Within DFT-PBEsol, LiSbSe2 in I4_1/amd is found to have a ρ of 5.317 g/cm³, a mean nearest-neighbour distance of 2.798 angstrom, a cell parameter a of 5.597 angstrom, a unit cell dimension c of 11.43 angstrom and an average distance between Se and its 6 nearest neighbours of 2.818 angstrom.
LaOI in P4/nmm was studied in r²SCAN+D3(BJ), where its formation energy from the elements equals -3.26 eV/atom.
W2S3Te in P-3m1 was studied in DFT-r2SCAN, where its calculated maximum bandgap in the neighbourhood of the Fermi energy equals 0.383 eV and its calculated gap between the highest occupied and lowest unoccupied levels equals 0.383 eV.
NiAgAl2 in C2/m was studied in EAM (force field) (remark: doubtful: it relaxed to a cell whose proportions differ from the given one's by over 8%), where its lowest zone-centre optic mode frequency (negative when imaginary) equals 110.5 cm^-1.